Calculated properties

cubic AlPtFeTi [No. 216] was studied in r²SCAN, where its unscreened plasma energy of free electrons equals 3.16 eV, its lowest plasmon equals 17.71 eV, its sunlight absorbed by an opaque piece equals 48 %, its daylight through a 10 nm film equals 22 % and its mean interband ε2 from 800 to 2500 nm equals 28.

Within r²SCAN, tetragonal IrRh₂CaC [No. 123] is found to have a unscreened plasma energy of free electrons of 4.36 eV, a least unscreened plasma energy over polarisations of 4.12 eV, a lowest plasmon of 13.28 eV, a plasmonic quality −ε1/ε2 at 633 nm of 0.00, a sunlight absorbed by an opaque piece of 44 % and a daylight through a 10 nm film of 22 %.

Within r²SCAN, Ag3F [Pmm2] is found to have a unscreened plasma energy of free electrons of 5.64 eV, a least unscreened plasma energy over polarisations of 2.31 eV, a lowest plasmon of 2.88 eV, an interband onset of 2.59 eV, a width of clear window above plasmon of 0.00 eV and a sunlight absorbed by an opaque piece of 36 %.

Within r²SCAN, tetragonal MoTa₄ [No. 139] is found to have a unscreened plasma energy of free electrons of 7.63 eV, a least unscreened plasma energy over polarisations of 6.76 eV, a lowest plasmon of 22.58 eV, a sunlight absorbed by an opaque piece of 35 %, a daylight through a 10 nm film of 26 % and a width of hyperbolic range of 0.00 eV.

monoclinic In₃ZnAu₂Ca₂ [No. 8] was studied in r²SCAN, where its unscreened plasma energy of free electrons equals 4.65 eV, its least unscreened plasma energy over polarisations equals 4.25 eV, its lowest plasmon equals 11.56 eV, its plasmonic quality −ε1/ε2 at 633 nm equals 0.15, its sunlight absorbed by an opaque piece equals 38 % and its daylight through a 10 nm film equals 21 %.

Within r²SCAN, Zr2Nb3Ru [P63/mmc] is found to have a unscreened plasma energy of free electrons of 3.25 eV, a least unscreened plasma energy over polarisations of 2.95 eV, a lowest plasmon of 18.33 eV, a plasmonic quality −ε1/ε2 at 633 nm of 0.30, a sunlight absorbed by an opaque piece of 36 % and a daylight through a 10 nm film of 18 %.

Within r²SCAN, cubic InAg₄Ba [No. 216] is found to have a unscreened plasma energy of free electrons of 4.46 eV, a lowest plasmon of 8.98 eV, a plasmonic quality −ε1/ε2 at 633 nm of 0.38, a sunlight absorbed by an opaque piece of 36 %, a daylight through a 10 nm film of 23 % and a mean interband ε2 from 800 to 2500 nm of 35.

Within r²SCAN, monoclinic Y₂LaCaS₄ [No. 10] is found to have a unscreened plasma energy of free electrons of 4.66 eV, a least unscreened plasma energy over polarisations of 4.44 eV, a lowest plasmon of 2.64 eV, a width of clear window above plasmon of 0.00 eV, a plasmonic quality −ε1/ε2 at 633 nm of 1.5 and a sunlight absorbed by an opaque piece of 37 %.

Within r²SCAN, ScPd3Ga2 [P-3m1] is found to have a unscreened plasma energy of free electrons of 5.43 eV, a least unscreened plasma energy over polarisations of 4.58 eV, a lowest plasmon of 13.44 eV, a plasmonic quality −ε1/ε2 at 633 nm of 0.29, a sunlight absorbed by an opaque piece of 40 % and a daylight through a 10 nm film of 40 %.

tetragonal ZnRh₄Y₃ [No. 123] was studied in r²SCAN, where its unscreened plasma energy of free electrons equals 4.53 eV, its least unscreened plasma energy over polarisations equals 4.46 eV, its lowest plasmon equals 11.12 eV, its plasmonic quality −ε1/ε2 at 633 nm equals 0.34, its sunlight absorbed by an opaque piece equals 42 % and its daylight through a 10 nm film equals 39 %.

tetragonal Al₂ZnPd₃ [No. 123] was studied in r²SCAN, where its unscreened plasma energy of free electrons equals 7.57 eV, its lowest plasmon equals 16.78 eV, its plasmonic quality −ε1/ε2 at 633 nm equals 3.0, its sunlight absorbed by an opaque piece equals 24 %, its daylight through a 10 nm film equals 63 % and its width of hyperbolic range equals 0.00 eV.

orthorhombic GaPd₂Mg₂Sc [No. 26] was studied in r²SCAN, where its unscreened plasma energy of free electrons equals 4.15 eV, its least unscreened plasma energy over polarisations equals 3.52 eV, its lowest plasmon equals 11.51 eV, its plasmonic quality −ε1/ε2 at 633 nm equals 0.49, its sunlight absorbed by an opaque piece equals 33 % and its daylight through a 10 nm film equals 26 %.

Within r²SCAN, orthorhombic Rh₆Mg₅La [No. 65] is found to have a unscreened plasma energy of free electrons of 4.45 eV, a least unscreened plasma energy over polarisations of 4.37 eV, a lowest plasmon of 14.21 eV, a plasmonic quality −ε1/ε2 at 633 nm of 0.30, a sunlight absorbed by an opaque piece of 38 % and a daylight through a 10 nm film of 26 %.

tetragonal AlMnFe₂ [No. 99] was studied in r²SCAN, where its unscreened plasma energy of free electrons equals 4.92 eV, its lowest plasmon equals 16.68 eV, its sunlight absorbed by an opaque piece equals 40 %, its daylight through a 10 nm film equals 23 %, its width of hyperbolic range equals 0.00 eV and its mean interband ε2 from 800 to 2500 nm equals 35.

tetragonal Rh₂SrBaSi₂ [No. 99] was studied in r²SCAN+rVV10, where its unscreened plasma energy of free electrons equals 2.80 eV, its least unscreened plasma energy over polarisations equals 2.63 eV, its lowest plasmon equals 10.99 eV, its sunlight absorbed by an opaque piece equals 52 %, its daylight through a 10 nm film equals 43 % and its width of hyperbolic range equals 0.00 eV.

hexagonal CoTa₆As₂ [No. 189] was studied in r²SCAN, where its unscreened plasma energy of free electrons equals 3.34 eV, its least unscreened plasma energy over polarisations equals 3.10 eV, its lowest plasmon equals 21.51 eV, its sunlight absorbed by an opaque piece equals 41 %, its daylight through a 10 nm film equals 20 % and its width of hyperbolic range equals 0.00 eV.

Within r²SCAN, orthorhombic Cu₇Ca₃Ge₄ [No. 44] is found to have a unscreened plasma energy of free electrons of 3.50 eV, a least unscreened plasma energy over polarisations of 2.34 eV, a lowest plasmon of 13.96 eV, a plasmonic quality −ε1/ε2 at 633 nm of 0.19, a sunlight absorbed by an opaque piece of 43 % and a daylight through a 10 nm film of 25 %.

rhombohedral Ru₃Sc₃Ce [No. 160] was studied in r²SCAN, where its unscreened plasma energy of free electrons equals 3.02 eV, its least unscreened plasma energy over polarisations equals 2.79 eV, its lowest plasmon equals 12.86 eV, its sunlight absorbed by an opaque piece equals 45 %, its daylight through a 10 nm film equals 17 % and its width of hyperbolic range equals 0.00 eV.

orthorhombic Ga₂CuLa [No. 65] was studied in r²SCAN, where its unscreened plasma energy of free electrons equals 4.61 eV, its least unscreened plasma energy over polarisations equals 3.73 eV, its lowest plasmon equals 13.14 eV, its plasmonic quality −ε1/ε2 at 633 nm equals 0.03, its sunlight absorbed by an opaque piece equals 43 % and its daylight through a 10 nm film equals 29 %.

tetragonal AlInAu₂Li₄ [No. 115] was studied in r²SCAN, where its unscreened plasma energy of free electrons equals 7.25 eV, its lowest plasmon equals 3.12 eV, its width of clear window above plasmon equals 0.00 eV, its plasmonic quality −ε1/ε2 at 633 nm equals 4.4, its sunlight absorbed by an opaque piece equals 17 % and its daylight through a 10 nm film equals 59 %.

Within r²SCAN, Y2AlSnC [P4/mmm] is found to have a unscreened plasma energy of free electrons of 4.18 eV, a least unscreened plasma energy over polarisations of 3.81 eV, a lowest plasmon of 14.30 eV, a sunlight absorbed by an opaque piece of 47 %, a daylight through a 10 nm film of 27 % and a width of hyperbolic range of 0.00 eV.

trigonal Ir₃Si₂ [No. 164] was studied in r²SCAN, where its unscreened plasma energy of free electrons equals 6.54 eV, its least unscreened plasma energy over polarisations equals 5.93 eV, its lowest plasmon equals 22.94 eV, its sunlight absorbed by an opaque piece equals 43 %, its daylight through a 10 nm film equals 29 % and its width of hyperbolic range equals 0.00 eV.

Within r²SCAN, orthorhombic Pd₃BaSb [No. 74] is found to have a unscreened plasma energy of free electrons of 2.76 eV, a least unscreened plasma energy over polarisations of 2.45 eV, a lowest plasmon of 10.76 eV, a plasmonic quality −ε1/ε2 at 633 nm of 0.03, a sunlight absorbed by an opaque piece of 50 % and a daylight through a 10 nm film of 32 %.

tetragonal Pt₃PdSr₂Ge₄ [No. 115] was studied in r²SCAN, where its unscreened plasma energy of free electrons equals 4.62 eV, its least unscreened plasma energy over polarisations equals 2.83 eV, its lowest plasmon equals 13.22 eV, its plasmonic quality −ε1/ε2 at 633 nm equals 0.90, its sunlight absorbed by an opaque piece equals 35 % and its daylight through a 10 nm film equals 40 %.

Within r²SCAN, tetragonal Rh₂NpGe₂ [No. 139] is found to have a unscreened plasma energy of free electrons of 3.76 eV, a least unscreened plasma energy over polarisations of 3.08 eV, a lowest plasmon of 14.76 eV, a sunlight absorbed by an opaque piece of 47 %, a daylight through a 10 nm film of 30 % and a width of hyperbolic range of 0.00 eV.

Within r²SCAN, tetragonal Mn₁₂Nd [No. 119] is found to have a unscreened plasma energy of free electrons of 1.18 eV, a least unscreened plasma energy over polarisations of 0.89 eV, a lowest plasmon of 13.00 eV, a sunlight absorbed by an opaque piece of 47 %, a daylight through a 10 nm film of 28 % and a width of hyperbolic range of 0.00 eV.

Within r²SCAN+rVV10, hexagonal In₆RhSb₂ [No. 189] is found to have a unscreened plasma energy of free electrons of 4.71 eV, a least unscreened plasma energy over polarisations of 4.58 eV, a lowest plasmon of 12.51 eV, a plasmonic quality −ε1/ε2 at 633 nm of 0.53, a sunlight absorbed by an opaque piece of 29 % and a daylight through a 10 nm film of 15 %.

hexagonal GaIr₃Zr₂ [No. 194] was studied in r²SCAN, where its unscreened plasma energy of free electrons equals 3.47 eV, its least unscreened plasma energy over polarisations equals 3.19 eV, its lowest plasmon equals 17.91 eV, its plasmonic quality −ε1/ε2 at 633 nm equals 0.06, its sunlight absorbed by an opaque piece equals 40 % and its daylight through a 10 nm film equals 19 %.

ScTiNi [Pnma] was studied in r²SCAN, where its unscreened plasma energy of free electrons equals 2.32 eV, its least unscreened plasma energy over polarisations equals 1.98 eV, its lowest plasmon equals 13.57 eV, its sunlight absorbed by an opaque piece equals 47 %, its daylight through a 10 nm film equals 26 % and its width of hyperbolic range equals 0.00 eV.

Within r²SCAN, tetragonal SnRuSc [No. 129] is found to have a unscreened plasma energy of free electrons of 3.56 eV, a least unscreened plasma energy over polarisations of 2.66 eV, a lowest plasmon of 13.94 eV, a sunlight absorbed by an opaque piece of 52 %, a daylight through a 10 nm film of 31 % and a width of hyperbolic range of 0.00 eV.

orthorhombic RhCaSr₃ [No. 46] was studied in r²SCAN, where its unscreened plasma energy of free electrons equals 2.38 eV, its least unscreened plasma energy over polarisations equals 2.32 eV, its lowest plasmon equals 5.62 eV, its plasmonic quality −ε1/ε2 at 633 nm equals 0.53, its sunlight absorbed by an opaque piece equals 41 % and its daylight through a 10 nm film equals 49 %.

orthorhombic Cu₃PtLa₂ [No. 25] was studied in r²SCAN, where its unscreened plasma energy of free electrons equals 4.39 eV, its least unscreened plasma energy over polarisations equals 3.81 eV, its lowest plasmon equals 11.64 eV, its plasmonic quality −ε1/ε2 at 633 nm equals 0.38, its sunlight absorbed by an opaque piece equals 40 % and its daylight through a 10 nm film equals 37 %.